Simulation summary

Within B3LYP-D4/C-PCM with no outer waters, [MoO₂(C₆H₅O₂)(OH)(H₂O)] in aqueous solution (distorted octahedral, singlet, ligand bound by 1 phenolic O and 1 phenolic OH, protonated at coordinated phenolic O; ligand, in any protonation state: catecholate) is found to have a O-H bond length of the most positive H of 0.972 Å, a zero-point energy of 374.8 kJ/mol and a coordination number of Mo of 6.
Technetium at the hafnium position in monoclinic hafnium(IV) oxide (net spin moment: 1 μB for charge -4, 0 μB for charge -5) was studied in HISS (remark: one charge is never the lowest (negative U); the host also self-traps holes; such values missed their lab check), where its emission width at 0 K (hole capture at charge -5) equals 0.50 eV.
Within LAK ΔSCF on r2SCAN geometries, an In atom (with a share of the trapped electrons; neighbours O at 2.10, 2.31 and 2.43 Å; nearest metal Zn at 2.64 Å; 2.85 Å from the defect) at interstitial H (charge -1; as a hydroxyl; nearest metals Ga at 2.3 Å, Ga at 2.5 Å, Zn at 2.8 Å, In at 2.9 Å and In at 3.0 Å) in am-InGaZnO₄ (remark: not checked against measurements; a learned potential made the glass; it may ionize in a larger cell; metals trap two of the electrons, and in HSE06 such forms are almost never as stable as charge +1; includes a lasting rearrangement of the glass; without the cell's charged background, about 0.2 eV higher per unit of positive charge) is found to have a core-level In 3d binding-energy shift (relative to its element's mean in the defect-free film) of -0.48 eV.
Lanthanum at the zirconium position in ordered Hf₀.₅Zr₀.₅O₂ (P2₁, #4) (ordered alloy) was studied in r²SCAN, where its Bader charge of the La atom (defect charge +1) equals 2.13 e and its Bader charge of the La atom (defect charge -1) equals 2.14 e.
the gas-phase ion-pair formation e⁻ + HfCl4(NCMe) → HfCl3(NCMe)⁺ + Cl⁻ + e⁻ (NCMe: acetonitrile) was studied in B2GP-PLYP-D3(BJ)//ωB97X-D3(BJ) (remark: not checked against measurements), where its thermochemical threshold energy at 0 K equals 7.07 eV.
Within r2SCAN+rVV10, Zr on free-standing 1L h-BN with a V_B whose 3 under-coordinated rim atoms are replaced by O (at the top of the penetration barrier) (remark: the highest hop lies on one face, not in the crossing) is found to have a deformation energy of the sheet of 4.82 eV.
Mo5As4 (I4/m) (r2SCAN structure) was studied in LAK, where its mean Fermi velocity equals 4.52 ×10⁵ m/s.
Within PBE0-D3(BJ), gaseous TiH(NEtMe)3 is found to have a dipole moment of 2.21 D, a HOMO energy of -6.25 eV, a theoretical HOMO-LUMO gap of 5.73 eV, a zero-point energy of 884.0 kJ/mol, a standard entropy at 298 K of 590 J/(mol K) and a harmonic wavenumber of the strongest infrared band of 2984 cm-1.
Within r2SCAN+rVV10, the reaction [C2H3O2]* + WF6 → F* + [C2H3O2]WF5 at a full inhibitor layer of acetic acid (bound by AcOH + OH* → C2H3O2* + H2O; 3.4 per nm²) on a-SiO₂ with an OH site density of 4.1 sites/nm² (in-plane cell area 1.45 nm²) (remark: not checked against measurements; an unconfirmed saddle; one patch of a glass that a learned potential made; the slab has a lower form) is found to have a transition-state energy (relative to the separated reactants) of 0.84 eV and an activation barrier (from the adsorbed state) of 1.29 eV.
Within r2SCAN+rVV10//rev-vdW-DF2, the reaction Mo((CH3)3CN)2(N(CH3)2)N* → Mo((CH3)3CN)2N* + N(CH3)2* on Mo/N-terminated β-Mo2N(001) (remark: this method puts whole depositions too far uphill; the program warned about an electronic state) is found to have a reaction energy (each species adsorbed separately) of 0.44 eV.
Within HSE, a carbon-vacancy complex in Si (elemental silicon) (net spin moment: 1 μB for charge -1, 0 μB for charge -2) (remark: the spin is unsure; such values missed their lab check) is found to have an emission width at 0 K (hole capture at charge -2) of 0.07 eV.
wurtzite AlN co-doped with Mg on 4.17% of cation sites and O on 4.17% of anion sites (σ = 0, Al₄₆Mg₂N₄₆O₂ SQS (one configuration), homogeneous P reversal, wurtzite → h-BN-like → inverted wurtzite) was studied in r²SCAN (remark: not checked against measurements), where its switching barrier equals 209.4 meV per formula unit and its energy of the reversed state relative to the start, with the dopants left in place equals -0.1 meV per formula unit.
Within ωB97M-V without VV10//ωB97X-D3(BJ), gaseous SO2I2 (name: diiododioxosulfur) is found to have a dipole moment of 2.76 D.
The reaction N-H* + HfCl4 → N-HfCl3* + HCl at a full inhibitor layer of butanoic acid (bound by nPrCOOH + NH2* → C4H7O2* + NH3; 4.3 per nm²), less one molecule per cell, on non-crystalline Si₃N₄ with 4.3 surface NH₂ and 4.3 surface NH per square nanometer (1.16 nm² periodic slab, gas held at 10 Pa) was studied in transition-state theory on rev-vdW-DF2//r2SCAN+rVV10 (remark: not checked against measurements; its edge-sharing tetrahedra may be unusually reactive; one patch of a glass that a learned potential made; the slab has a lower form; with estimated vibrations), where its log10 of the net rate per site in s⁻¹, ignoring competing reactions (150 °C) equals -5.9, its log10 of the net rate per site in s⁻¹, ignoring competing reactions (250 °C) equals -3.9 and its log10 of the net rate per site in s⁻¹, ignoring competing reactions (350 °C) equals -3.4.
the reaction CH2C(O)CHC(CH2)O* → CH2C(O)CHC(CH)O* + H* on Ru(0001) precovered with 3.9 CO per nm² (1.02 nm² cell) was studied in harmonic transition-state theory on rev-vdW-DF2 (remark: this method missed its lab check on clean surfaces' barriers), where its log10 of the forward rate constant in s⁻¹ (200 °C) equals 3.6, its log10 of the forward rate constant in s⁻¹ (300 °C) equals 5.4, its log10 of the forward rate constant in s⁻¹ (400 °C) equals 6.6 and its log10 of the backward rate constant in s⁻¹ (300 °C, per site at unit coverages) equals 7.9.
The reaction BH3(g) → BH2* + H* (dissociative adsorption) at two neighbouring atoms of a step's edge (bare Si and bare Si) on stepped 4H-SiC(000-1) surface with bilayer steps, H-terminated except at the reaction site (in-plane supercell area 2.62 nm²) was studied in r2SCAN+rVV10, where its length of the new B-Si bond in the product equals 2.06 Å and its length of the new H-Si bond in the product equals 1.65 Å.
Within r2SCAN+rVV10, the reaction Si(nBu)(OH)3 → C4H11O3Si* + H* (by O-H scission; Si(nBu)(OH)3 = butyltrihydroxysilane) on bare Mo(110) surface (in-plane cell area 1.12 nm²) is found to have a O-H distance at the transition state (a bond that the reaction breaks) of 1.16 Å, a lower bound on the transition state's imaginary frequency of 1077 cm-1 and a zero-point correction to the transition-state energy (relative to the separated reactants) of -0.17 eV.
Within r2SCAN+rVV10, a 2-atom Cu cluster on monolayer MoS2 (unreacted with the surface) (remark: this method missed its lab check) is found to have an energy of the heaped or upright form less the flat-lying form of 0.08 eV.
an added Sb atom in a-SiCN:H (H content 39 at.%) (electron chemical potential at midgap) was studied in HSE06 on r2SCAN geometries (remark: not checked against measurements; the glass is a bond-switching model), where its most stable charge state equals 0.00 e.
Within HISS, a vacant O site with NH introduced, located close to where amorphous SiO₂ meets amorphous InGaZnO₄ in model 2 (at a depth of 2.3 Å in amorphous InGaZnO₄ from interface 1) (remark: one site in one model; the passivant doesn't stay bonded at the defect; includes a wider rearrangement of the stack; an unsure charge correction; the same calculation in HSE06 missed its lab check) is found to have a transition level above valence band of amorphous InGaZnO4 (+4/+3) of 1.32 eV and a transition level above valence band of amorphous InGaZnO4 (+3/+2) of 2.12 eV.
the Sc/Si-terminated ScSi(010) surface with a layer of adsorbed CH₃O (lattice parameters c < a < b) (slab cell with a surface area of 1.16 nm²) was studied in rev-vdW-DF2, where its work function (0.9 per nm²) equals 2.93 eV, its mean Bader charge per adsorbate (0.9 per nm²) equals -0.77 e, its work function (2.6 per nm²) equals 2.92 eV and its mean Bader charge per adsorbate (2.6 per nm²) equals -0.75 e.
cyclic CH(SiH₂)CHCHCHCH adsorbed on Si-terminated TaSi₂(10-12) was studied in RPBE//rev-vdW-DF2 (remark: the same calculation in rev-vdW-DF2 missed its lab check), where its formation energy (against SiH4(g), CH4(g) and H2(g)) equals 6.10 eV.
Within PBE0-D3(BJ)//ωB97X-D3(BJ), the splitting of a free IrFCl molecule into neutral IrF and Cl fragments (remark: not checked against measurements; includes a large, rough spin-orbit shift) is found to have a bond dissociation energy at 0 K of 4.15 eV.
Within r²SCAN, lithium at the indium position in c-diindium trioxide (charge 0, on the In site with 6 O at 2.13 to 2.23 Å, atom: In with 5 O at 2.09 to 2.21 Å, 3.4 Å from the defect) is found to have a Bader charge of In (ground state) of 1.88 e and a change in the Bader charge of In (from the perfect crystal) of -0.05 e.